tetragonal CaC₂, (110) surface plane, 8.1 Å film
functional: PBEsol+D3
remark: doubtful: it includes the strain energy of another functional's geometry
γ_surf: 0.56 J/m²